Computed values

amorphous Ga-Zn oxide (Ga:Zn = 2:1), O atom (bonded to 2 Ga and 1 Zn; 2.82 Å from the defect) at an O vacancy holding one H (charge -1; as H on metal; the missing O was bonded to 3 Ga; nearest metals Ga at 1.8 Å, Ga at 2.4 Å, Ga at 2.5 Å, Ga at 2.6 Å and Zn at 3.0 Å)
functional: r2SCAN
remark: not checked against measurements; a learned potential made the glass; metals trap two of the electrons, and in HSE06 such forms are almost never as stable as charge +1; without the cell's charged background, about 0.2 eV higher per unit of positive charge; with the core hole its sign may differ
O 1s binding energy shift in the initial-state approximation, relative to the O mean in the pristine film: -0.52 eV
O 1s binding energy shift in the initial-state approximation, relative to the same atom without the defect: -0.05 eV

amorphous In-Ga-Zn-O (In:Ga:Zn = 1:2:1), O atom (neighbours Ga at 1.85 Å (which has 4 O), Ga at 1.97 Å (5 O), In at 2.10 Å (5 O)), defect-free, quenched sample 2
functional: r2SCAN
remark: not checked against measurements; a learned potential made the glass
O 1s binding energy shift in the initial-state approximation, relative to the O mean in the pristine film: 0.19 eV

low-density amorphous InGaZnO₄ (5.53 g/cm³), O atom (bonded to 2 In and 1 Ga; 2.82 Å from the defect) at an O vacancy (charge 0; the missing O was bonded to 2 In and 1 Ga; nearest metals In at 1.5 Å, In at 2.0 Å, Ga at 2.9 Å, Ga at 3.2 Å and In at 3.2 Å)
functional: r2SCAN
remark: not checked against measurements; a learned potential made the glass; with the core hole its sign may differ
O 1s binding energy shift in the initial-state approximation, relative to the O mean in the pristine film: -0.47 eV
O 1s binding energy shift in the initial-state approximation, relative to the same atom without the defect: -0.02 eV

a-GaZnO (Ga:Zn = 5:1), O atom (bonded to 2 Ga and 2 Zn; 3.89 Å from the defect) at an O vacancy holding two H (charge +2; as one H on metal and a hydroxyl; the missing O was bonded to 3 Ga; nearest metals Ga at 1.8 Å, Ga at 1.9 Å, Ga at 2.2 Å, Ga at 3.4 Å and Ga at 3.7 Å)
functional: r2SCAN
remark: not checked against measurements; a learned potential made the glass; without the cell's charged background, about 0.2 eV higher per unit of positive charge; with the core hole its sign may differ
O 1s binding energy shift in the initial-state approximation, relative to the O mean in the pristine film: 0.34 eV
O 1s binding energy shift in the initial-state approximation, relative to the same atom without the defect: -0.01 eV